crystal, symmetry, case, method, remark, result
β-gallium sesquioxide, C2/m, "C-for-O substitution next to a Cl-for-O substitution, charge 0, spin 1/2, on the O site with 3 Ga at a mean 1.91 Å and the O site with 4 Ga at a mean 2.01 Å, about Cs symmetry, nucleus: Ga with 4 O at 1.95 to 2.14 Å, 1 C at 1.97 Å and 1 Cl at 2.48 Å, 1.97 Å from the atom with the most spin, mean of 2 alike", DFT-HSE06, this charge is never the stable one, ⁶⁹Ga quadrupole coupling constant -52.7 MHz; asymmetry parameter of the electric-field-gradient (EFG) tensor 0.32; spin density integrated over the atom's Voronoi cell 0.004 electrons; integrated s spin density inside the atomic PAW sphere -0.004 electrons; p contribution to the site's PAW-sphere spin magnetisation -0.001 electrons; integrated d spin density inside the atomic PAW sphere 0.005 electrons
"CH3/Si(111) (1 ML, atop)", -, "surface Si atom (bonded to 3 Si, and to C of the adsorbate; 1.9 Å below the adsorbate-free surface's top heavy atom) beside reacted CF2 (turned into C2H3F2 (with CH3 from the slab, on Si)), coverage 0.87 per nm²", HSE06 ΔSCF on r2SCAN+rVV10 geometries, other products may be lower, "Si 2p3/2 core ionization energy (relative to the vacuum level of the surface with no adsorbate, calibrated using one experimental peak) 103.56 eV; ΔEB(Si 2p3/2) relative to the substrate line 0.41 eV"
WSi2 (tungsten silicide), I4/mmm, "freestanding NW (wire axis ∥ [100], D = 2.04 nm), 78 atoms per repeat, as W26Si52", DFT-r2SCAN, "magnetic here, unlike the bulk, perhaps spuriously", mean bond-length relaxation (d_relaxed − d_ideal)/d_ideal from the ideal cut -0.5 %; max. NW cross-sectional width (nucleus to nucleus) 19.7 Å
adlayer of atomic H on Al/Cu-terminated η2-CuAl(001) (axes b < c < a), -, 1.23 nm² cell, rev-vdW-DF2, lies above a mixture of thinner and denser layers in rev-vdW-DF2, "Φ at 10.6 adsorbates per nm² 5.27 eV; mean net charge per adsorbate from Bader analysis, coverage 10.6 per nm² -0.61 e"
hydrogen diffusion from below toward the Ru(10-10) surface, -, "the most weakly bound atom of an adsorbed layer of 10.1 H atoms/nm² (7 per cell), with the others left on the surface, from its most stable site 2.15 to 4.3 Å deep to that up to 2.15 Å deep", RPBE on rescaled rev-vdW-DF2 geometries, not checked against measurements; the saddle leads to a state with another adatom moved, overall energy barrier without zero-point correction 0.71 eV
amorphous In-Zn-O with In:Zn = 1:2, -, "In atom (with a share of the trapped electrons; neighbours O at 2.18, 2.19, 2.20 and 2.46 Å; nearest metal Zn at 2.54 Å; 3.93 Å from the defect) at interstitial H (charge -1; as a hydroxyl; nearest metals Zn at 2.3 Å, Zn at 2.5 Å, In at 2.6 Å, In at 2.6 Å and In at 2.8 Å)", LAK on r2SCAN geometries, "such values missed their lab check, which had only other elements; a learned potential made the glass; it may ionize in a larger cell; metals trap two of the electrons, and in HSE06 such forms are almost never as stable as charge +1; includes a lasting rearrangement of the glass", ¹¹⁵In nuclear quadrupole coupling constant (C_Q) -283 MHz; EFG tensor asymmetry 0.19
"aqueous Si-N bond scission in Si(SiH3)2(NH2)-NHSiH3, a silicon-rich nitride cluster, by the OH⁻ anion", -, "3 further explicit waters, etchant at 1 mol/L, associative path", ωB97M-V/SMD//B3LYP-D4, this method missed its lab check, "electronic energy of the reactant complex relative to the isolated reactants -37.4 kJ/mol; relative electronic energy of TS1 (Si–O bond forming, separated reactants = 0) -28.8 kJ/mol; electronic energy of INT1 (adduct) relative to the isolated reactants -67.8 kJ/mol; electronic energy of TS2 (H transfer) relative to the separated reactants -33.6 kJ/mol; electronic energy of the adduct intermediate IM2 with respect to the separated reactants -62.2 kJ/mol; third-transition-state electronic energy ΔE measured from the isolated reactants (Si–O bond making) -21.8 kJ/mol"
antipolar orthorhombic (Pbca) ZrO2 with Ga on 6.25% of the cation sites and compensating vacancies on 1.56% of the O sites, -, "clamped to the polar phase's (111) plane at -1% biaxial strain, in its own lowest orientation, one quasi-random Zr30Ga2O63 cell", HSE06 on r2SCAN+rVV10 geometries, not checked against measurements; the polar phase is strongly distorted, "highest occupied level relative to that of the polar Pca2_1 film, aligned at the anions 0.02 eV; CBM position referenced to the CBM of the polar Pca21 film, using anion alignment -0.11 eV"
a-InGaZnO (In:Ga:Zn = 1:3:2), -, "Zn atom (bonded to 3 O; to 4 O without the defect; 3.22 Å from the defect) at interstitial H (charge -1; as a hydroxyl; nearest metals Ga at 2.5 Å, Zn at 2.5 Å, Zn at 2.6 Å, Ga at 2.7 Å and In at 2.9 Å)", DFT-r2SCAN, "such values missed their lab check; a learned potential made the glass; metals trap two of the electrons, and in HSE06 such forms are almost never as stable as charge +1; includes a lasting rearrangement of the glass", C_Q (e²qQ/h) of ⁶⁷Zn 27.2 MHz; EFG tensor asymmetry 0.45
4H-SiC(0001) with one Si–OH bond at every outermost Si atom, -, "band of the O-H stretch of hydrogen-bonded OH bonded to Si (the highest in wavenumber of 3 such; one mode per cell) at the reacting site after the step O-H* + Hf(NMe2)4 → O-Hf(NMe2)3* + HNMe2, 1.0 nm² cell", rev-vdW-DF2, not checked against measurements; an idealized termination; the product may have lower forms, surface-normal component of the infrared intensity per cell 8.7 km/mol
amorphous In-Zn-O with In:Zn = 5:1, -, "O atom (bonded to 3 In and 1 Zn; 2.71 Å from the defect) at an O vacancy with one H 3.7 Å away (charge -1; as H on metal; the missing O was bonded to 3 In; the metals nearest to the vacant site are In at 1.9 Å, In at 2.0 Å, In at 2.4 Å, In at 2.7 Å and Zn at 4.0 Å)", DFT-r2SCAN, "not checked against measurements; a learned potential made the glass; the structure isn't a minimum in HSE06; it may ionize in a larger cell; metals trap two of the electrons, and in HSE06 such forms are almost never as stable as charge +1; without the cell's charged background, about 0.2 eV higher per unit of positive charge; with the core hole its sign may differ", initial-state O 1s core-level binding energy shift relative to the O average in the defect-free film -0.03 eV; initial-state oxygen 1s core-electron binding energy minus that of the same atom without the defect 0.04 eV
GaP (gallium monophosphide), -, "Hf-for-Ga substitution, charge 0, spin 1/2, about D2 symmetry, nucleus: Ga with 4 P at 2.35 to 2.36 Å, 7.74 Å from the atom with the most spin, mean of 4 alike", DFT-HSE06, -, spin density integrated over the atom's Voronoi cell 0.002 electrons
(0001) face of beta-Si3N4 bearing 6.0 chlorine atoms and 6.0 NH groups per square nanometer, -, "etch step (*N)2(*NH)SiCl + HF(g) + HF(g) → (*N)(*NH)SiClF + *NH + HF(g) (HF breaking the Si-N back bond (to *N), with a second HF as the proton's relay), 1.50 nm² cell", HSE06-D3(BJ)//r2SCAN+rVV10 with a CCSD(T) cluster correction, not checked against measurements, "total adsorption energy of the two co-adsorbed reactants (negative for exothermic adsorption) -0.47 eV; overall reaction energy (isolated reactants to isolated products) 0.44 eV; reaction energy ΔEr (free reactants to adsorbed products, desorption excluded) 0.24 eV"
alpha-quartz silicon(IV) oxide, P3_221, "F-for-O substitution next to a Hf-for-Si substitution, net spin 1 μB at charge 0 and 0 μB at charge -1, in a metastable form at charge -1", HISS, it has rearranged away from the named sites; one charge is never the lowest (negative U), "generalized coordinate change ΔQ, charge states 0/-1 4.82 amu^½ Å; largest single-atom relaxation between charge states 0 and -1 0.72 Å"
gaseous Zn(OAc)2, -, name: bis(acetato)zinc, binary-encounter-Bethe (BEB) theory on Hartree-Fock orbitals with an ωB97M-V threshold, not checked against measurements, electron-impact total ionization cross section (TICS) at 12 eV 0.158 Å²; electron-impact total ionization cross section (TICS) at 15 eV 0.922 Å²; electron-impact total ionization cross section (TICS) at 20 eV 3.51 Å²
the gas-phase oxidative addition Rh(acac)(cod) + N2H4 → Rh(acac)(NH2)2(cod), -, "acac: acetylacetonate, cod: 1,5-cyclooctadiene", PBE0-D3(BJ)//ωB97X-D3(BJ), the same calculation in ωB97M-V missed its lab check on activation energies; spin-contaminated, ΔH‡(298 K) relative to separated reactants on the singlet surface 198.9 kJ/mol